First-principles data

LaYAl2O6 (space group Pmc2_1, #26)
functional: r2SCAN
net magnetization: 0.00 μB per atom

Zr36In18N19 (space group P3m1, #156)
functional: r2SCAN
net magnetization: 0.00 μB per atom

Ta5Re2Pd (space group P4/mmm)
functional: r2SCAN
net magnetization: 0.00 μB per atom

BiSb2Te3 (space group P-3m1)
functional: r2SCAN+rVV10
net magnetization: 0.00 μB per atom